Calculated properties

We ran r2SCAN+rVV10 on the band of the rock of GeH3 bonded to Ge (2 modes per cell) at the reacting site after the step Ge2H6(g) → Ge2H5* + H* (at the two atoms of one dimer (bare Ge and bare Ge)) on otherwise H-covered Si(001)-2×1 (2.4 nm² cell) (remark: not checked against measurements; the product may have lower forms) and found that its out-of-plane IR intensity per cell is 7.5 km/mol.
We ran r2SCAN+rVV10 on the band of the O-H stretch of weakly hydrogen-bonded OH bonded to Si (the higher in wavenumber of 2 such; 3 modes per cell) at the reacting site before the step O-H* + Hf(OiPr)4 → O-Hf(OiPr)3* + iPrOH on SiO$_{2}$(101) (α-cristobalite, 4.9 single silanols/nm²) (1.6 nm² per periodic cell) (remark: not checked against measurements) and found that its out-of-plane IR intensity per cell is 12 km/mol.
We ran rev-vdW-DF2 on the band of the Ga-O stretch of OH bonded to Ga and Ti (one mode per cell) at the reacting site after the step O-H* + TiCl4 → O-TiCl3* + HCl on a-InGaZnO$_{4}$ (6.9 OH/nm²) (1.2 nm² per periodic cell) (remark: not checked against measurements; one small patch, and a learned potential made the glass; the product may have lower forms) and found that its out-of-plane IR intensity per cell is 7.8 km/mol.
When the band of the N-H stretch of hydrogen-bonded NH2 bonded to Hf and Si (the higher in wavenumber of 2 such; one mode per cell) at the reacting site before the step N-H* + N-Hf(NH2)3* → (N)2Hf(NH2)2* + NH3 (earlier: HfCl4 binds at N-H and loses Cl as HCl, then NH3 replaces the grafted group's Cl with NH2, releasing HCl (three times)) on NH$_{2}$/NH-terminated β-Si$_{3}$N$_{4}$(0001) (6.0 NH$_{2}$ nm⁻², 6.0 NH nm⁻²) (1.5 nm² per periodic cell) is calculated with GGA-PBEsol (remark: not checked against measurements; rough, from few k-points), the total in-plane IR intensity per cell (both components added) is 460 km/mol.